crystal  case  method  angle of the motion from the c axis (for the defect's P) [degrees]
GaN  P dopant on a N site next to a P dopant on a N site (PN–PN), charge 0, Cs symmetry, local vibrational mode: the highest of 4, mainly a stretch of Ga-P, in a phonon gap  r²SCAN  63